DFT results

Sc3RhGa2 in P4/mmm / DFT (PBEsol) / frequency of the lowest Γ-point optical mode (negative values denote imaginary frequencies): 100.4 1/cm / λe-ph: 0.348 / electronic mean free path at T = 300 K: 5.942 nm